Formula	Space group	Functional	Density of states at the Fermi level [per eV per atom]
strontium yttrium osmium bromide (SrY6OsBr12)	R-3	r²SCAN+rVV10	0.22
ZrAu intermetallic	P4/mmm	r2SCAN meta-GGA	0.85
PdCu2Zn6 intermetallic	P-62m	r2SCAN meta-GGA	0.29
CaYIr2Al intermetallic	Imm2	r2SCAN meta-GGA	0.51
scandium zinc germanide (Sc2Zn2Ge3)	C2/m	r2SCAN meta-GGA	0.30
CaY2ScBi4 intermetallic	P2/m	r²SCAN+rVV10	0.32
Sc2CoGa8 intermetallic	P4/mmm	r2SCAN meta-GGA	0.32
Hf2ZnGa intermetallic	P4/mmm	r2SCAN meta-GGA	0.63